{"formula": "single bismuth atom on the (111) face of nickel", "xc": "RPBE", "nearest-neighbour distance to Ni at the preferred adsorption site [Å]": 2.58, "height above the topmost atom of the clean surface at the most stable adsorption site [Å]": 2.11, "Bader charge at the most stable site [e]": 0.30, "adatom spin moment magnitude (Hirshfeld) at the preferred adsorption site [μ_B]": 0.02, "energy cost of moving from the fcc to the hcp hollow [eV]": 0.011}